nitrogen on the oxygen site near the interface of a-SiO₂ on a-InGaZnO₄, interface 1, depth 1.3 Å into a-SiO₂, CN(Si) = 2, CN(Zn) = 1 by TASK (remark: one site in one model; shallow levels aren't counted) → equilibrium trap charge state with E_F at E_v of a-InGaZnO₄ 0.00 e, stable defect charge for the Fermi level at the bottom of the conduction band of amorphous InGaZnO₄ -1 e